Calculated properties

At the r2SCAN with semicore states level, an O atom (bonded to 3 In and 1 Ga at 1.96 to 2.28 Å) in amorphous oxide of In and Ga in the atomic ratio 3:1 (defect-free, quenched sample 5) (remark: such values missed their lab check; a learned potential made the glass) shows a ¹⁷O quadrupolar coupling constant C_Q of -2.70 MHz. At the DFT-r2SCAN level, an O atom (neighbours Ga at 1.83 Å (which has 4 O), Ga at 1.90 Å (4 O), Ga at 2.12 Å (4 O); 2.57 Å from the defect) at interstitial H (charge -1; as H on metal; nearest metals Ga at 1.5 Å, Zn at 2.1 Å, Ga at 2.7 Å, Zn at 2.9 Å and Ga at 3.1 Å) in amorphous Ga-Zn oxide (Ga:Zn = 1:1) (remark: such values missed their lab check; a learned potential made the glass; usually not the lowest form at this charge; includes a lasting rearrangement of the glass) shows a ¹⁷O quadrupolar coupling constant C_Q of 5.48 MHz and an EFG asymmetry parameter η of 0.40. According to HSE06 on r2SCAN geometries, an O atom (bonded to 1 Ga and 3 Zn; 3.35 Å from the defect) at an O vacancy holding one H (charge +1; as H on metal; the missing O was bonded to 1 Ga and 3 Zn; nearest metals Zn at 1.8 Å, Zn at 1.8 Å, Zn at 2.7 Å, Zn at 2.9 Å and Ga at 2.9 Å) in amorphous In-Ga-Zn oxide (In:Ga:Zn = 1:3:6) (remark: such values missed their lab check; a learned potential made the glass; includes a lasting rearrangement of the glass; the sign means little, as η is near 1) has a ¹⁷O quadrupolar coupling constant C_Q of -2.38 MHz. According to LAK on r2SCAN geometries, an O atom (bonded to 3 Ga; 3.32 Å from the defect) at an O vacancy (charge 0; the missing O was bonded to 1 Ga and 3 Zn; nearest metals Zn at 1.7 Å, Zn at 1.8 Å, Zn at 1.9 Å, Ga at 3.0 Å and Zn at 3.2 Å) in amorphous oxide of Ga and Zn in the atomic ratio 1:2 (remark: such values missed their lab check; a learned potential made the glass; includes a lasting rearrangement of the glass) has a ¹⁷O quadrupolar coupling constant C_Q of 5.49 MHz. At the LAK on r2SCAN geometries level, an O atom (of a hydroxyl; neighbours In at 2.16 Å (which has 5 O), In at 2.22 Å (5 O), Zn at 2.33 Å (5 O); H at 0.981 Å; 0.98 Å from the defect) at two interstitial H from a split H2 (charge 0; as one H on metal and a hydroxyl; the metals nearest to either H are Zn at 1.6 Å, In at 2.7 Å, In at 2.8 Å, Zn at 2.8 Å and In at 3.1 Å) in a-InGaZnO (In:Ga:Zn = 2:1:2) (remark: such values missed their lab check; a learned potential made the glass) shows a ¹⁷O quadrupolar coupling constant C_Q of -5.59 MHz and an EFG asymmetry parameter η of 0.49. At the r2SCAN with semicore states level, an O atom (bonded to 2 In and 2 Zn at 2.02 to 2.13 Å) in a-InGaZnO (In:Ga:Zn = 5:1:6) (defect-free, quenched sample 7) (remark: such values missed their lab check; a learned potential made the glass) shows a ¹⁷O quadrupolar coupling constant C_Q of 3.03 MHz. According to r2SCAN with semicore states, an O atom (bonded to 1 Ga and 2 Zn at 1.81 to 1.96 Å) in amorphous oxide of Ga and Zn in the atomic ratio 5:1 (defect-free, quenched sample 6) (remark: such values missed their lab check; a learned potential made the glass) has a ¹⁷O quadrupolar coupling constant C_Q of 5.34 MHz. According to HSE06 on r2SCAN geometries, an O atom (bonded to 2 In and 1 Ga; 3.50 Å from the defect) at interstitial H (charge +1; as a hydroxyl; nearest metals Ga at 2.4 Å, Ga at 2.5 Å, Ga at 3.2 Å, Ga at 3.2 Å and In at 3.5 Å) in a-InGaZnO (In:Ga:Zn = 2:3:1) (remark: such values missed their lab check; a learned potential made the glass; includes a lasting rearrangement of the glass) has a ¹⁷O quadrupolar coupling constant C_Q of 5.91 MHz. At the HSE06 on r2SCAN geometries level, an O atom (bonded to 2 In and 2 Zn; 3.45 Å from the defect) at interstitial H (charge +1; as a hydroxyl; nearest metals Zn at 2.2 Å, In at 2.5 Å, In at 2.7 Å, Zn at 2.8 Å and Zn at 2.9 Å) in amorphous In-Zn oxide (In:Zn = 1:2) (remark: such values missed their lab check; a learned potential made the glass) shows a ¹⁷O quadrupolar coupling constant C_Q of -2.57 MHz. At the HSE06 on r2SCAN geometries level, an O atom (bonded to 2 In and 1 Ga; to 2 In, 1 Ga and 1 Zn without the defect; 2.75 Å from the defect) at interstitial H (charge +1; as a hydroxyl; nearest metals Zn at 2.6 Å, In at 2.6 Å, In at 2.7 Å, Zn at 2.9 Å and Ga at 3.2 Å) in amorphous InGaZnO4 cooled from the melt at 270 K/ps (remark: such values missed their lab check; a learned potential made the glass; includes a lasting rearrangement of the glass) shows a ¹⁷O quadrupolar coupling constant C_Q of 5.25 MHz. According to DFT-r2SCAN, an O atom (bonded to 3 In and 1 Zn; 2.91 Å from the defect) at an O vacancy with one H 4.1 Å away (charge +1; as H on metal; the missing O was bonded to 4 In; the metals nearest to the vacant site are In at 2.2 Å, In at 2.3 Å, In at 2.5 Å, In at 2.7 Å and Zn at 2.9 Å) in amorphous oxide of In and Zn in the atomic ratio 5:1 (remark: such values missed their lab check; a learned potential made the glass) has a ¹⁷O quadrupolar coupling constant C_Q of 5.11 MHz and an EFG asymmetry parameter η of 0.21. According to DFT-r2SCAN, an O atom (bonded to 2 In and 1 Ga; 2.80 Å from the defect) at an O vacancy holding one H (charge +1; as H on metal; the missing O was bonded to 2 In, 1 Ga and 1 Zn; nearest metals Ga at 1.9 Å, Zn at 2.1 Å, In at 2.3 Å, In at 2.7 Å and In at 3.2 Å) in amorphous In-Ga-Zn oxide (In:Ga:Zn = 3:2:1) (remark: such values missed their lab check; a learned potential made the glass) has a ¹⁷O quadrupolar coupling constant C_Q of 3.31 MHz and an EFG asymmetry parameter η of 0.68. According to LAK on r2SCAN geometries, an O atom (bonded to 1 In and 2 Ga at 1.83 to 2.14 Å) (the higher in coupling of 2 such) in amorphous In-Ga-Zn oxide (In:Ga:Zn = 1:2:1) (defect-free, quenched sample 6) (remark: such values missed their lab check; a learned potential made the glass) has a ¹⁷O quadrupolar coupling constant C_Q of 4.42 MHz. According to r2SCAN with semicore states, an O atom (bonded to 2 In and 1 Ga at 1.84 to 2.24 Å) in amorphous oxide of In and Ga in the atomic ratio 1:1 (defect-free, quenched sample 6) (remark: such values missed their lab check; a learned potential made the glass) has a ¹⁷O quadrupolar coupling constant C_Q of 4.56 MHz. According to r2SCAN with semicore states, an O atom (bonded to 3 Zn at 1.89 to 1.91 Å) in a-InGaZnO (In:Ga:Zn = 2:1:3) (defect-free, quenched sample 7) (remark: such values missed their lab check; a learned potential made the glass) has a ¹⁷O quadrupolar coupling constant C_Q of 4.45 MHz. According to DFT-r2SCAN, an O atom (bonded to 1 In and 3 Zn; 3.12 Å from the defect) at interstitial H (charge +1; as a hydroxyl; nearest metals Zn at 2.2 Å, Zn at 2.5 Å, In at 2.7 Å, In at 2.8 Å and Zn at 2.8 Å) in amorphous oxide of In and Zn in the atomic ratio 1:3 (remark: such values missed their lab check; a learned potential made the glass) has a ¹⁷O quadrupolar coupling constant C_Q of 3.71 MHz and an EFG asymmetry parameter η of 0.67.